First-principles data

compound	space group	functional	result
TiBO₃	C2/c, no. 15	DFT (r2SCAN)	E(lowest non-altermagnetic order) − E(lowest altermagnetic order) -17.8 meV per magnetic atom
BaRu₂O₇	Ama2, no. 40	DFT (r2SCAN)	E(lowest non-altermagnetic order) − E(lowest altermagnetic order) -91.2 meV per magnetic atom
CuO	C2/c, no. 15	r2SCAN+U+rVV10	E(lowest non-altermagnetic order) − E(lowest altermagnetic order) 2.5 meV per magnetic atom; mean altermagnetic spin-splitting energy ⟨ΔE⟩ 0.076 eV; maximal altermagnetic spin-splitting energy 0.41 eV
BaV₁₀O₁₇	C2/c, no. 15	r2SCAN+U	E(lowest non-altermagnetic order) − E(lowest altermagnetic order) -32.4 meV per magnetic atom
V2O3	C2/c	r2SCAN+U	E(lowest non-altermagnetic order) − E(lowest altermagnetic order) -15.9 meV per magnetic atom
Ba₂Mn₂O₅	Ama2, no. 40	DFT (r2SCAN)	E(lowest non-altermagnetic order) − E(lowest altermagnetic order) -14.1 meV per magnetic atom
ScOsO₄	P2₁/c, no. 14	DFT (r2SCAN)	E(lowest non-altermagnetic order) − E(lowest altermagnetic order) -13.1 meV per magnetic atom
VMo₂O₅	Cc, no. 9	r2SCAN+U	E(lowest non-altermagnetic order) − E(lowest altermagnetic order) 0.0 meV per magnetic atom